Computed values

At the transition-state theory on ωB97M-V//r2SCAN+rVV10 level, the reaction Hf(MeCp)2Me(OMe) → Hf(MeCp)2(OMe)* + Me* (Hf(MeCp)2Me(OMe) = methoxo(methyl)bis(methylcyclopentadienyl)hafnium) on amorphous HfO2 with no terminating surface groups (1.19 nm² supercell, gas pressure 10 Pa) (remark: r2SCAN+rVV10 missed its lab check on sticking probabilities; crowded by its periodic images; no saddle was found; one patch of a glass that a learned potential made; the adsorbed molecule has a nearly broken bond) shows a log₁₀ of the forward reaction rate per surface site (s⁻¹) at 250 °C, back reaction ignored of 4.1.
According to rev-vdW-DF2//r2SCAN+rVV10, the reaction [C4H9S]* + Si(NCO)4 → NCO* + [C4H9S]Si(NCO)3 at a full inhibitor layer of butanethiol (bound by BuSH → C4H9S* + ½ H2; 6.1 per nm²), less one molecule per cell, on clean (111) facet of Cu (1.48 nm² of surface per supercell) (remark: not checked against measurements) has an ETS relative to the separated reactants of 1.64 eV, a barrier height measured from the adsorbed state of 2.24 eV, a ΔE_rxn (separated reactants → adsorbed products) of 0.27 eV and a ΔE, separated reactants → separated products of 0.95 eV.
According to transition-state theory on optB88-vdW//r2SCAN+rVV10, dicarbonyl(cyclopentadienyl)cobalt adsorbed on a full inhibitor layer of acetic acid (bound by AcOH + OH* → C2H3O2* + H2O; 3.4 per nm²) on a-SiO2 (4.1 OH/nm²) (1.45 nm² supercell, gas pressure 10 Pa) (remark: not checked against measurements; one patch of a glass that a learned potential made; the slab has a lower form; with estimated vibrations) has a log10(θ) at adsorption-desorption equilibrium for the intact molecule, 250 °C, reactions ignored of -6.1.
At the rev-vdW-DF2//r2SCAN+rVV10 level, tetraisopropoxohafnium adsorbed on O-terminated TiN(111) with 1 ML O on the sites of the next N layer and H on 1/3 of the O atoms (1.62 nm² of surface per supercell) (remark: not checked against measurements) shows an energy of molecular adsorption, with negative values meaning bound of -2.53 eV.
At the transition-state theory on optB88-vdW//r2SCAN+rVV10 level, the reaction WF6 → WF5* + F* on clean (110) facet of W (1.13 nm² supercell, gas pressure 10 Pa) (remark: r2SCAN+rVV10 missed its lab check on sticking probabilities; a lower, reacted state exists) shows an Arrhenius parameter Ea for the rate constant from the adsorbed state at 250 °C of 0.09 eV, a log10 k_fwd (k_fwd in s⁻¹, adsorbed reactant) at 250 °C of 11.4, a log10 of the back-reaction rate constant in s⁻¹ at 250 °C of -1.6 and a log10 of the reaction probability at 250 °C of 0.0.
According to rev-vdW-DF2//r2SCAN+rVV10, the reaction [C3H3N2]* + HfCl4 → Cl* + [C3H3N2]HfCl3* at a full inhibitor layer of imidazole (bound by imidazole → C3H3N2* + ½ H2; 4.4 per nm²) on clean (0001) facet of Ru (1.57 nm² of surface per supercell) (remark: not checked against measurements; from a constrained structure, not a true saddle; the top may be a constrained point on the way into the layer) has an ETS relative to the separated reactants of -0.16 eV.